DFT results

AlGa3P2As2 (Cm, #8), (0 1 0) facet, film 9.8 angstroms in thickness / RPBE / electron affinity 4.13 eV